Computed values

Q: What does r2SCAN+rVV10 give for the (0001) surface of 2H-SnS2 in P-3m1?
A: The surface energy γ is 0.14 J m-2.

Task: estimate the r2SCAN meta-GGA result for the (112) tetragonal ZrGa2Al surface in I-4m2.
Answer: surface energy γ 1.44 J m-2

Q: What does DFT (PBE) give for the (110) surface of NiBe in Pm-3m (no spin)?
A: The surface energy γ is 2.29 J m-2.

Q: What does r2SCAN meta-GGA give for the (001) tetragonal CsIr2As2 surface in I4/mmm (same orientation, cut at a different position)?
A: The surface energy γ is 0.53 J m-2.

Q: What does DFT (PBE) give for the (100) cubic U3Si surface?
A: The surface energy γ is 1.98 J m-2.

Q: What does r2SCAN+rVV10 give for the (110) cubic ThRhSb surface in F-43m?
A: The surface energy γ is 1.40 J m-2.

Task: estimate the r2SCAN meta-GGA result for the (110) orthorhombic CeOs2RhB2 surface in Cmmm.
Answer: surface energy γ 2.46 J m-2

Q: What does DFT (PBE) give for the (110) surface of AuIn2 in Fm-3m?
A: The surface energy γ is 0.53 J m-2.

Q: What does DFT (PBE) give for the (10-11) surface of BaPt in P-6m2 (remark: may be polar)?
A: The surface energy γ is 0.46 J m-2.

Task: estimate the r2SCAN+rVV10 result for the (2-1-16) surface of AgTi2TaS6 in R-3.
Answer: surface energy γ 0.49 J m-2

Q: What does r2SCAN+rVV10 give for the (10-11) surface of CdIBr in P-3m1?
A: The surface energy γ is 0.24 J m-2.

Q: What does r2SCAN+rVV10 give for the (10-12) trigonal TlZrTeSe surface in P3m1 (remark: perhaps lowered by a distortion)?
A: The surface energy γ is 0.34 J m-2.

Task: estimate the r2SCAN+rVV10 result for the (001) tetragonal Pt5AgP surface in P4/mmm (same orientation, cut at a different position).
Answer: surface energy γ 1.85 J m-2

Task: estimate the r2SCAN+rVV10 result for the (0001) rhombohedral Li4TeI2 surface in R-3m.
Answer: surface energy γ 0.08 J m-2

Q: What does DFT (PBE) give for the (111) surface of Pt2Ag in Fd-3m?
A: The surface energy γ is 1.18 J m-2.

Q: What does DFT (PBE) give for the (331) L21 Ni2ZrGa surface (treated as non-magnetic)?
A: The surface energy γ is 1.73 J m-2.

Q: What does r2SCAN+rVV10 give for the (110) cubic NiSe2 surface in Fd-3m (treated as non-magnetic)?
A: The surface energy γ is 0.72 J m-2.

Task: estimate the r2SCAN meta-GGA result for the (0001) rhombohedral PdGe2Te3Se surface in R-3m.
Answer: surface energy γ 0.04 J m-2

Q: What does r2SCAN meta-GGA give for the (111) surface of OsPtSi in Pnma?
A: The surface energy γ is 2.31 J m-2.

Task: estimate the r2SCAN meta-GGA result for the (001) surface of Hf2ZrBe4H in Imm2.
Answer: surface energy γ 1.92 J m-2

Task: estimate the r2SCAN+rVV10 result for the (21-30) surface of ThSi2 in P6/mmm.
Answer: surface energy γ 1.19 J m-2

Task: estimate the DFT (PBE) result for the (0001) trigonal NbNi2Pt6 surface in P-31m (treated as non-magnetic).
Answer: surface energy γ 1.01 J m-2

Q: What does r2SCAN+rVV10 give for the (110) orthorhombic LaNiSi surface in Cmce (treated as non-magnetic)?
A: The surface energy γ is 1.29 J m-2.

Q: What does r2SCAN+rVV10 give for the (321) cubic Ca3Ir4Ge4 surface in I-43m?
A: The surface energy γ is 1.58 J m-2.